r²SCAN with HSE06 band edges predicts that a TiNi/4H-SiC (000-1) Schottky junction (remark: this method failed its lab check) has an electron barrier height of 0.99 eV and a hole barrier height of 2.15 eV.